{"compound": "RbNa2AsO4", "space_group": "I-42m", "method": "r²SCAN", "magnitude of e²qQ/h at the Na site [MHz]": 4.25, "highest NQR transition frequency for Na [MHz]": 2.12, "principal EFG component V_zz at the As site [×10²¹ V/m²]": -0.041, "As-site field-gradient asymmetry parameter": 0.00, "magnitude of e²qQ/h at the As site [MHz]": 0.307, "highest NQR transition frequency for As [MHz]": 0.154}
{"compound": "intermetallic Y8PdCu2", "space_group": "C2/m", "method": "r²SCAN", "magnitude of e²qQ/h at the Cu site [MHz]": 23.8, "highest NQR transition frequency for Cu [MHz]": 13.3}
{"compound": "Na4Sc3TcO8", "space_group": "R-3m", "method": "r²SCAN", "magnitude of e²qQ/h at the Tc site [MHz]": 53.2, "highest NQR transition frequency for Tc [MHz]": 8.78}
{"compound": "intermetallic ZrTiGa6", "space_group": "P4/mmm", "method": "r²SCAN", "magnitude of e²qQ/h at the Ti site [MHz]": 2.61, "highest NQR transition frequency for Ti [MHz]": 0.558}
{"compound": "intermetallic ScHf4Ti", "space_group": "C2", "method": "r²SCAN", "magnitude of e²qQ/h at the Ti site [MHz]": 15.3, "highest NQR transition frequency for Ti [MHz]": 3.20}
{"compound": "LiY2Ti2O5S2", "space_group": "Immm", "method": "r²SCAN", "magnitude of e²qQ/h at the S site [MHz]": 3.40, "highest NQR transition frequency for S [MHz]": 1.71}
{"compound": "LuCo(CO3)2", "space_group": "R-3", "method": "r²SCAN+U", "magnitude of e²qQ/h at the O site [MHz]": 7.56, "highest NQR transition frequency for O [MHz]": 2.04}
{"compound": "intermetallic Sc3Pt2AuIn3", "space_group": "P-62m", "method": "r²SCAN", "magnitude of e²qQ/h at the In site [MHz]": 223, "highest NQR transition frequency for In [MHz]": 35.2}
{"compound": "Zr6Ge2B", "space_group": "P-62m", "method": "r²SCAN", "magnitude of e²qQ/h at the B site [MHz]": 0.815, "highest NQR transition frequency for B [MHz]": 0.408}
{"compound": "NbRuTe", "space_group": "R-3m", "method": "r²SCAN+rVV10", "magnitude of e²qQ/h at the Nb site [MHz]": 69.8, "highest NQR transition frequency for Nb [MHz]": 11.6, "principal EFG component V_zz at the Te site [×10²¹ V/m²]": -8.72, "Te-site field-gradient asymmetry parameter": 0.00}
{"compound": "LaIBr2", "space_group": "Cmcm", "method": "r²SCAN+rVV10", "magnitude of e²qQ/h at the I site [MHz]": 402, "highest NQR transition frequency for I [MHz]": 117, "principal EFG component V_zz at the Br site [×10²¹ V/m²]": -8.52, "Br-site field-gradient asymmetry parameter": 0.46, "magnitude of e²qQ/h at the Br site [MHz]": 63.6, "highest NQR transition frequency for Br [MHz]": 32.9}
{"compound": "titanium vanadium manganese nitride TiVMnN", "space_group": "I4mm", "method": "r²SCAN", "magnitude of e²qQ/h at the V site [MHz]": 1.33, "highest NQR transition frequency for V [MHz]": 0.284, "principal EFG component V_zz at the Mn site [×10²¹ V/m²]": -1.71, "Mn-site field-gradient asymmetry parameter": 0.00, "magnitude of e²qQ/h at the Mn site [MHz]": 13.7, "highest NQR transition frequency for Mn [MHz]": 4.10}
{"compound": "Tl5NbS4Cl2", "space_group": "Amm2", "method": "r²SCAN+rVV10", "magnitude of e²qQ/h at the Cl site [MHz]": 5.55, "highest NQR transition frequency for Cl [MHz]": 2.84}
{"compound": "TiICl2", "space_group": "P-1", "method": "r²SCAN+U+rVV10", "magnitude of e²qQ/h at the I site [MHz]": 361, "highest NQR transition frequency for I [MHz]": 104}
{"compound": "Sc8Zn2In", "space_group": "C2/m", "method": "r²SCAN", "magnitude of e²qQ/h at the In site [MHz]": 63.4, "highest NQR transition frequency for In [MHz]": 10.5}
{"compound": "GaGeBr", "space_group": "Cmcm", "method": "r²SCAN+rVV10", "magnitude of e²qQ/h at the Ge site [MHz]": 8.62, "highest NQR transition frequency for Ge [MHz]": 1.43, "principal EFG component V_zz at the Br site [×10²¹ V/m²]": -30.1, "Br-site field-gradient asymmetry parameter": 0.56, "magnitude of e²qQ/h at the Br site [MHz]": 225, "highest NQR transition frequency for Br [MHz]": 118}